First-principles data

PBEsol run on SnSi2 (tin silicide) [Cm, no. 8] finished: average distance between Si and its 4 nearest neighbours = 2.475 angstrom
PBEsol run on ordered Si0.75Ge0.25O2 [C2, no. 5] finished: average distance between Si and its 4 nearest neighbours = 1.634 angstrom, average distance between Ge and its 4 nearest neighbours = 1.760 angstrom
PBE run on GeSn3Si2N8 [Pm, no. 6] finished: average distance between Si and its 4 nearest neighbours = 1.781 angstrom, average distance between Sn and its 4 nearest neighbours = 2.030 angstrom
PBE run on Zr3Si3N8 [C2, no. 5] finished: average distance between Si and its 4 nearest neighbours = 1.787 angstrom